{"formula": "C on Si's site near the interface of nitrided SiO2 on the polar faces of 4H-SiC", "case": "1.1 Å into the 4H-SiC from interface 2, the C face, (000-1), of 4H-SiC against nitrided SiO2, at a site bonded to 2 C + 2 N", "xc": "HISS", "remark": "one site in one model; includes a wider rearrangement of the stack; the same calculation in HSE06 missed its lab check", "Fermi level above the 4H-SiC VBM at which charge states 0 and -1 have equal formation energy [eV]": 1.80}